Al-decorated Σ5(001) twist GB in fcc-Cu, substitutional solute on the Cu site, 1.56 atoms nm⁻² by DFT (r2SCAN) -> minimum Al-Cu distance 2.62 angstrom, net atomic charge of the Al solute from Bader analysis 1.48 e, normal expansion relative to the clean grain boundary 0.04 angstrom